crystal; symmetry; system; method; remark; result; expt.
ZrO2; C2/m; (010) surface, 16.3 Å film; vdW-DF3-opt1; doubtful: it includes the strain energy of another functional's geometry; γ_surf 1.51 J/m2; ZrO2 (amorphous): mean surface energy = 0.5 J/m² (surface in air, drop solution calorimetry)
Mg2Zn5Te7; Imm2; neutral Te vacancy (site 2 of 4), 28-atom cell; HSEsol; -; "calculated maximum gap around the Fermi energy 2.086 eV; calculated occupied-unoccupied gap 2.086 eV"; -
Sc₂ZrN₂(112̄0) surface; R3̄m; 9.6 Å thick; PET-OMat-S (machine-learned potential); -; γ_surf 1.69 J/m2; -
Nb₃VGa₂C₂; P3m1; -; MACE-MPA-0 (machine-learned potential); -; "Voigt–Reuss–Hill shear modulus 84.39 GPa; E_Hill 216.6 GPa; elastic stiffness constant C11 277.6 GPa; elastic stiffness constant C12 114.7 GPa; elastic stiffness constant C13 124.3 GPa; elastic stiffness constant C33 224.5 GPa"; -
ScAgGe(112̄0) surface; P6̄m2; 10.8 Å thick; HSE06; -; vacuum work function 4.22 eV; -
orthorhombic platinum silicide; Pnma; Re_Pt, 1/16 substitution; optB86b-vdW; -; density of states N(E) averaged over approximately E_F ± 0.4 eV 0.250 states/eV per atom; -
AgTlO₂(112̄0) surface; R3̄m; 8.6 Å thick; r2SCAN+D4; -; ionization potential (IP) 5.32 eV; -
MnP-type tungsten phosphide(110) surface; -; 4.2 Å thick; HSE06; -; density of states N(E) averaged over approximately E_F ± 0.2 eV 0.342 states/eV per atom; -
Y₂Se₂Te; Immm; -; r2SCAN; -; formation energy -2.04 eV/atom; -
CoNi₂Sn₄(110) surface; C2/m; 7.6 Å thick; MACE-MPA-0 (machine-learned potential); -; γ_surf 1.08 J/m2; -
Au₈InSn₂; C2/m; -; PBEsol; -; density of states N(E) averaged over approximately E_F ± 0.4 eV 0.337 states/eV per atom; -
V₈Mo₄Cr(001) surface; C2/m; 9.1 Å thick; HSE03; -; calculated bandgap 0.00 eV; -
RaSr₂F₆; I4/mmm; -; PBEsol; -; bulk modulus B_0 66 GPa; -
InAlBP₃(100) surface; Pmn2₁; 11.1 Å thick; HSE06; -; calculated bandgap 1.68 eV; -
hexagonal lanthana(101̄1) surface; P3̄m1; 11.8 Å thick; LDA; -; ionization potential (IP) 2.67 eV; -
In₃Ga₃S₂Te₄; Cm; atomically thin sheet, 1L nanosheet; HSE06+D3; -; cleavage energy 0.17 J/m2; -
Rh₂NiAl₄; R3̄m; -; PET-OMat-S (machine-learned potential); -; volume per atom 14.4 Å^3/atom; -
Bi₂O₂Se (bismuth oxyselenide); C2/c; (001)-oriented surface, 5.7 Å thick; GW (G₀W₀@PBEsol); -; calculated minimum direct energy gap 4.009 eV; -
ZrBr₂Cl; Amm2; V_Br⁰ (site 2 of 3), relative to the pure elements, supercell of 32 atoms; PET-OMat-S (machine-learned potential); doubtful: it includes the strain energy of another functional's geometry; energy of formation 3.18 eV; -
Fr₂MgS₂; Ibam; V_Fr⁰, 30 atoms/cell; r2SCAN0; doubtful: the k-mesh, or the interpolation on it, may be too coarse; calculated maximum gap around the Fermi energy 3.361 eV; -
TiRuAgAl(100) surface; I4̄m2; 5.6 Å thick; HSEsol; doubtful: it includes the strain energy of another functional's geometry; γ_surf 2.08 J/m2; -
Ti₃MoC₃(001) surface; Cmcm; 4.3 Å thick; BEEF-vdW; doubtful: it includes the strain energy of another functional's geometry; γ_surf 1.79 J/m2; -
Ir₂Ni₂Cu₂AlGa₅; I4mm; -; PBEsol; -; formation energy -0.32 eV/atom; -
Bi₂Ge₃O₉; P6₃/m; Ag_Bi, 1/4 substitution; r2SCAN; -; "total magnetization of the cell 2 μB; maximum local spin moment 0.648 μB"; -